{"formula": "(100) Ta₂NiGe surface", "sg": "#11", "case": "9.6 Å thick", "xc": "HSE06", "workfunction [eV]": 3.63}